First-principles data

Crystal; Symmetry; Case; Theory; Remark; Result; experimental value
B20 CoGe; -; -; MACE-MPA-0 (machine-learned potential); -; atomic volume 12.4 A^3/atom; -
quartz-type GeO₂; -; -; HSE06@PBE; -; calculated electronic band gap 5.27 eV; band gap = 6.6 eV (hexagonal, quartz type)
CdHgTe2; -; (11-20) film, about 9 Å thick ({110} on the underlying cubic axes), with S for the outermost Te; BLYP; -; ionisation energy 5.10 eV; -
In₂AlPAs₂; #156; lead replacing indium (Pb_In) (next to 1 As and 3 P), site fraction 1/8; PBEsol+D3(BJ); doubtful: it includes the strain energy of another functional's geometry; substitution energy E_sub 1.48 eV; -
ZrTa₂C₃; #164; scandium replacing tantalum (Sc_Ta), site fraction 1/8; PBEsol; -; "a-axis length 3.195 Å; lattice constant c 7.844 Å; ⟨d⟩ from the doped site to its 6 NNs 2.272 Å; volumetric strain based on volume per atom 0.621 %"; -
Ti2NbVSi8; Pmm2; -; r2SCAN; -; "a-axis length 3.499 Å; b-axis lattice constant 3.564 Å; lattice constant c 13.51 Å"; -
HfTi₃Si₄; #6; scandium replacing hafnium (Sc_Hf), site fraction 1/4; AM05; -; DOS near EF (about ±0.4 eV) 0.395 states/eV per atom; -
fluorite-type NiSi₂(110) surface; -; 7.7-Å-thick slab; PBEsol; -; work function Φ 4.70 eV; NiSi2 (Fm-3m): work function = 5.03 eV